Simulation summary

Ga-I | DFT-PBEsol | electronic density of states near the Fermi level (within about 0.2 eV) 0.219 states/eV per atom | mean Fermi velocity ⟨v_F⟩ 7.930 10⁵ m/s | Drude ħω_p (rms average over x, y and z) 6.335 eV | bulk resistivity × MFP, directional mean 15.04 10⁻¹⁶ Ω m²
rock-salt SrO (space group Fm-3m), +1% biaxial strain in the (111) plane, other dimensions held | DFT-PBEsol | directionally averaged hole effective mass (harmonic mean) 0.807 mₑ | strain-induced change in total energy 2.094 meV per atom | direction-averaged in-plane stress σ_ip (positive for tension) 2.150 GPa
hexagonal Pt3Ir (space group P-6m2, #187) | RPBE | electronic density of states near the Fermi level (within about 0.2 eV) 1.891 states/eV per atom | mean Fermi velocity ⟨v_F⟩ 2.907 10⁵ m/s
zinc-blende AlP (space group F-43m), +1% biaxial strain in the (001) plane | DFT-PBE | mean atomic volume 21 Å3/atom